Calculated properties

At the HSE06 level, ZnInAlSe4 (I-4) shows a highest zone-centre vibration of the computed cell of 366.9 cm⁻¹.
At the r2SCAN level, monoclinic Nb5Pt (C2/m, no. 12) shows an energy of formation of -0.3 eV per atom.